compound, space group, system, method, result
MnRuAl, P4/nmm, on the lattice of MnFeAl, DFT (PBEsol), DOS near E_F (about ±0.2 eV) 0.963 states/eV per atom
AuCNb2, "R-3m, No. 166", -, SOGGA, DOS near E_F (about ±0.2 eV) 0.483 states/eV per atom; ⟨v_F⟩ 4.976 10⁵ m/s
Al4N2PSb, "Pm, No. 6", +1.5% uniaxial strain along [001], MGGAC, DOS near E_F (about ±0.2 eV) 0.107 states/eV per atom
CSbSc2, "P63/mmc, No. 194", -, WC, DOS near E_F (about ±0.2 eV) 0.293 states/eV per atom
SnTe4Ti, "P3m1, No. 156", "+1.5% biaxial strain in the (0001) plane, other dimensions held", DFT-LDA, DOS near E_F (about ±0.2 eV) 0.587 states/eV per atom; E_strained − E_unstrained 3.171 meV/atom; ⟨σ_∥⟩ (tension positive) 1.446 GPa
ordered Hf0.5Zr0.5Ni, "Amm2, No. 38", -, WC, DOS near E_F (about ±0.2 eV) 0.639 states/eV per atom; ⟨v_F⟩ 3.237 10⁵ m/s
NV3, "P6322, No. 182", -, DFT (PBEsol), DOS near E_F (about ±0.2 eV) 1.130 states/eV per atom
Ag2Au3Cu, "C2/m, No. 12", +3% uniaxial strain along [010], WC, DOS near E_F (about ±0.2 eV) 0.279 states/eV per atom
Sr4CoCuAg2N2, I4/mmm, -, DFT (PBEsol), DOS near E_F (about ±0.2 eV) 0.485 states/eV per atom; spin polarization near E_F -17.63 %; maximum local spin moment 0.851 μB
HfAuCuAl, F-43m, -, DFT (PBEsol), DOS near E_F (about ±0.2 eV) 0.320 states/eV per atom; ⟨v_F⟩ 7.177 10⁵ m/s; G_Hill 31.00 GPa; Hill-averaged Young's modulus 87.12 GPa; elastic stiffness constant C11 173.7 GPa; elastic stiffness constant C12 143.2 GPa
cobalt monoboride (CoB), "P63/mmc, No. 194", on the lattice of PtB, r2SCAN meta-GGA, DOS near E_F (about ±0.2 eV) 0.647 states/eV per atom; ⟨v_F⟩ 3.111 10⁵ m/s; spin polarization near E_F -48.03 %; maximum local spin moment 1.750 μB
Ga3Ir2Pd, "P4/mmm, No. 123", +4.5% shear strain between [100] and [001], HSE06 hybrid DFT, DOS near E_F (about ±0.2 eV) 0.197 states/eV per atom; E_strained − E_unstrained 5.615 meV/atom; shear stress component 2.562 GPa